First-principles data

compound	symmetry	theory	computed band gap [eV]
ordered InAs₀.₅P₀.₅	P4̄m2	DFT-HSE06	0.89
BiZnO₃	R3	DFT-HSE06	1.47